Calculated properties

Ge(100)-(2×1):H,OH with one of each on every dimer and all OH along the same edge of the row, surface Ge atom (bonded to H and 3 Ge; 1.6 Å below the adsorbate-free surface's top heavy atom) beside reacted SiH2Cl2 (split into Cl2H2OSi (with OH from the slab, with no bond to the surface) and H (on Ge)), at a coverage of 0.78/nm² by r2SCAN+rVV10 (remark: other products may be lower) => Ge–H bond length 1.53 Å, smallest bonded Ge–Ge distance 2.44 Å, longest Ge-Ge bond distance 2.49 Å